Calculated properties

- orthorhombic Ga4CuY (Cmcm): DFT-r2SCAN maximum ρλ over the transport axes 20.2 ×10⁻¹⁶ Ω m²